DFT results

Crystal; Symmetry; Case; Functional; Remark; Result
molybdenum mononitride (MoN); P6_3/mmc; single iridium impurity atom; r2SCAN; it replaces Mo; "solution energy at the solubility limit 4.02 eV; volume change of the host lattice 1.2 Å³ per solute atom"
eta2-CuAl; C2/m; single indium impurity atom; r2SCAN; it replaces Al; "solution energy at the solubility limit 0.35 eV; volume change of the host lattice 6.6 Å³ per solute atom"
L10 platinum manganese; -; single tin impurity atom; r2SCAN; it replaces Mn; "solution energy at the solubility limit 1.14 eV; volume change of the host lattice 8.2 Å³ per solute atom"
MgZr5N6; C2/m; dilute oxygen substitutional on nitrogen; r2SCAN; -; "solution energy at the solubility limit 1.35 eV; volume change of the host lattice 0.0 Å³ per solute atom"
ThCr2Si2-type BaRu2As2; I4/mmm; dilute Y solute; r2SCAN; it replaces Ba; "solution energy at the solubility limit 1.43 eV; volume change of the host lattice -3.5 Å³ per solute atom"
In4Sb3As; P-43m; single vanadium impurity atom; r²SCAN+rVV10; it replaces In; "solution energy at the solubility limit 1.57 eV; volume change of the host lattice -12.6 Å³ per solute atom; impurity moment μ_imp 2.0 Bohr magnetons"
CaNi4Sn2; I4/mcm; single manganese impurity atom; r2SCAN; it replaces Sn; "solution energy at the solubility limit 0.70 eV; volume change of the host lattice -6.1 Å³ per solute atom; impurity moment μ_imp 3.8 Bohr magnetons"
tetrapalladium sulfide (Pd4S); P-42_1c; dilute magnesium substitutional on palladium; r2SCAN; -; "solution energy at the solubility limit 0.69 eV; volume change of the host lattice 2.4 Å³ per solute atom"
LiYbSb; Pnma; single tantalum impurity atom; r2SCAN; it replaces Yb; "solution energy at the solubility limit 2.53 eV; volume change of the host lattice -16.6 Å³ per solute atom; impurity moment μ_imp 1.7 Bohr magnetons"
C40 tantalum disilicide; -; single molybdenum impurity atom; r2SCAN; it replaces Ta; "solution energy at the solubility limit 0.26 eV; volume change of the host lattice -3.1 Å³ per solute atom; maximum binding energy between the solute and a neighbouring vacancy 0.18 eV"
LaRu4Sb12; Im-3; dilute Al solute; r2SCAN; it replaces Ru; "solution energy at the solubility limit 0.81 eV; volume change of the host lattice 12.8 Å³ per solute atom"
Y5Si4; Pnma; single arsenic impurity atom; r2SCAN; it replaces Si; "solution energy at the solubility limit 0.65 eV; volume change of the host lattice 1.4 Å³ per solute atom"